First-principles data

According to rVV10, an isolated sheet of Mo₃TaS₄Se₄ (space group Pm) (layer number N = 1) has a cleaving energy of 0.47 J m⁻².
At the vdW-DF-cx level, a slab model of the (010) surface of NiSrF₄ (ca. 7 Å thick, in the ordered crystal's own setting, outermost F sites occupied by H) shows an ionization potential (IP) of 4.95 eV.